α-cristobalite SiO2(101) with 4.9 single silanols per nm², loss peak (mostly the O-H stretch of OH bonded to Hf; the lower in wavenumber of 2 such) in the infrared difference spectrum (after less before, reacting groups only, field normal to the surface, 20 cm-1 line width) of the step Hf-O-H* + GaMe3 → Hf-O-GaMe2* + CH4 (earlier: HfCl4 binds at O-H and loses Cl as HCl, then H2O replaces the grafted group's Cl with OH, releasing HCl (three times)), 1.6 nm² cell / r²SCAN+rVV10 (remark: not checked against measurements; the product may have lower forms) / lost infrared intensity, normalised to one cell and quoted for a single line of matching height: 19 km/mol
amorphous InGaZnO₄ surface model (OH coverage = 6.9 nm⁻²), loss peak (mostly the O-H stretch of hydrogen-bonded OH bonded to Ga and In) in the infrared difference spectrum (after less before, reacting groups only, field normal to the surface, 20 cm-1 line width) of the step O-H* + O-AlMe2* → (O)2AlMe* + CH4 (earlier: AlMe3 monomer binds at O-H and loses Me as CH4), in-plane cell area of 1.2 nm² / r²SCAN+rVV10 (remark: not checked against measurements; one small patch, and a learned potential made the glass; noisy force constants; the product may have lower forms) / lost infrared intensity, normalised to one cell and quoted for a single line of matching height: 9.6 km/mol
AlN(101̄0) surface with each top-layer Al capped by one NH₂ and each top-layer N by one H, loss peak (mostly the antisymmetric N-H stretch of weakly hydrogen-bonded NH2 bonded to Hf) in the infrared difference spectrum (after less before, reacting groups only, field normal to the surface, 20 cm-1 line width) of the step N-H* + N-Hf(NH2)3* → (N)2Hf(NH2)2* + NH3 (earlier: HfCl4 binds at N-H and loses Cl as HCl, then NH3 replaces the grafted group's Cl with NH2, releasing HCl (three times)), in-plane cell area of 0.9 nm² / r²SCAN+rVV10 (remark: not checked against measurements; the product may have lower forms) / lost infrared intensity, normalised to one cell and quoted for a single line of matching height: 3.4 km/mol
zinc-blende ZnS(110) with 1 ML of H₂S (one per surface Zn), one-third dissociated into SH and H, loss peak (mostly the S-H stretch of weakly hydrogen-bonded SH2 bonded to Zn) in the infrared difference spectrum (after less before, reacting groups only, field normal to the surface, 20 cm-1 line width) of the step S-H* + MoO2Cl2 → S-MoO2Cl* + HCl, in-plane cell area of 1.2 nm² / r²SCAN+rVV10 (remark: not checked against measurements; the product may have lower forms) / lost infrared intensity, normalised to one cell and quoted for a single line of matching height: 8.5 km/mol
pristine Ru(0001) slab, loss peak (mostly the C-H stretch of CH3 bonded to N; the highest in wavenumber of 3 such) in the infrared difference spectrum (after less before, reacting groups only, field normal to the surface, 20 cm-1 line width) of the step NMe2* + H* → HNMe2 (earlier: HNMe2 dissociates at a bond to H), in-plane cell area of 1.0 nm² / r²SCAN+rVV10 (remark: not checked against measurements; the product may have lower forms) / lost infrared intensity, normalised to one cell and quoted for a single line of matching height: 50 km/mol
amorphous Al2O3 with 7.2 OH per nm², loss peak (mostly the O-H stretch of OH bonded to Al; the higher in wavenumber of 2 such) in the infrared difference spectrum (after less before, reacting groups only, field normal to the surface, 20 cm-1 line width) of the step O-H* + HfCl4 → O-HfCl3* + HCl, 1.1 nm² cell / r²SCAN+rVV10 (remark: not checked against measurements; one small patch, and a learned potential made the glass; other bonds also changed, which the equation doesn't show; the product may have lower forms) / lost infrared intensity, normalised to one cell and quoted for a single line of matching height: 6.1 km/mol